According to r²SCAN, Rb2Li2SnO4 in C2/m has a volume of 13.6 Å³/atom.
At the DFT-LDA level, triclinic AsCl₂Br in #1 (at 6 gigapascals) (remark: without LO-TO splitting) shows a highest zone-center phonon of 330 cm-1.
According to GGA-PBEsol, triclinic Ba₃As₂P₄N₈O₆ in #2 has a bulk modulus of 81 GPa.
According to GGA-PBEsol, triclinic LuIn₃O₄F₄ in #1 has a volume of 12.8 Å³/atom.
At the PBEsol+SOC level, LuNiAs in P63/mmc (remark: doubtful) shows a density of states within about 0.2 eV of the Fermi level of 0.367 states/eV per atom.
According to DFT-LDA, rhombohedral potassium scandium chloride (K₃ScCl₆) in #148 (uniaxial strain ε = +2.4% along [0001]) has a calculated band gap of 4.20 eV.
At the r²SCAN level, CrCu8 in I4/mmm shows a density of 8.695 g/cm³, a mean distance to the nearest neighbour of 2.518 Å, a lattice constant a of 7.660 Å, a lattice constant c of 3.648 Å and a mean distance from the Cu site to its 12 nearest neighbours of 2.559 Å.
According to SCAN, rhombohedral lead zinc selenide (PbZn₃Se₄) in #160 (remark: doubtful: it includes the strain energy of another functional's geometry) has a formation energy of -0.63 eV/atom.